DFT results

* an isolated pair of neutral Ca and Lu atoms, lowest electronic state found, classical scattering by the repulsive part of the potential, by centre-of-mass energy: scalar-relativistic CCSD(T) (remark: not checked against measurements; less sure, as one determinant describes the pair poorly) momentum-transfer cross section (at 100 eV) 4.30 Å², momentum-transfer cross section (at 300 eV) 2.60 Å², momentum-transfer cross section (at 1000 eV) 1.41 Å²
* clean W(100), one impact of a neutral 25 eV He atom, incidence along the surface normal, impact parameters of 1.41 Å and 1.74 Å with respect to two first-layer W atoms, surface temperature 0 K, depth counted downward from the top host atom: r2SCAN molecular dynamics (remark: one trajectory, not a mean) gain in potential energy (at 12.4 fs) 14.69 eV, gain in potential energy (at 13.4 fs) 20.16 eV, gain in potential energy (at 21.9 fs) 14.75 eV, gain in potential energy (at 29.8 fs) 2.65 eV, gain in potential energy (at 34.1 fs) 1.57 eV, gain in potential energy (at 40.3 fs) 1.94 eV
* monoclinic (P21/c) HfO2 with Lu on 3.12% of the cation sites and Nb on 3.12% of the cation sites, stress-free, one quasi-random Hf30LuNbO64 cell: r2SCAN+rVV10 density 10.064 g/cm³, effective polar phonon frequency 344 cm-1
* gas-phase reaction SiF3N(CH3)2 → CH3NCH2 + SiHF3: rev-vdW-DF2//PBE0-D3(BJ) (remark: not checked against measurements) reaction enthalpy at 298 K 154.2 kJ/mol
* HCOO* dissociation to CO2* + H* at the (10-15) surface of ruthenium: rev-vdW-DF2 (remark: not checked against measurements) reaction energy (each species adsorbed separately) 0.10 eV
* nickel monoaluminide (No. 221), Hf_Ni defect: PBEsol on r2SCAN geometries (remark: not checked against measurements) solution energy (against bulk Hf and bulk Ni) 2.83 eV
* rutile TiO2 with 2 Sc for Ti and 1 O vacancy in 16 formula units, lowest arrangement found, stress-free, space group P1, the ideal rutile cell's axes a ≤ b: r2SCAN+rVV10 (remark: not checked against measurements; the rutile cell can't hold a distortion that may lower it; undoped rutile TiO2 comes out much too soft; includes local shifts around the defects) mean polar displacement of Ti along a 0.035 Å, mean polar displacement of Ti along b 0.036 Å, mean polar displacement of Ti along c 0.005 Å
* amorphous HfO2 with 6.7 OH per nm², (cyclopentadienyl)tris(dimethylamido)hafnium adsorbed on a full inhibitor layer of ethanethiol (bound by EtSH + OH* → C2H5S* + H2O; 3.3 per nm²), 1.19 nm² cell: HSE06-D3(BJ)//r2SCAN+rVV10 (remark: not checked against measurements; one patch of a glass that a learned potential made) molecular adsorption energy (negative if bound) -1.01 eV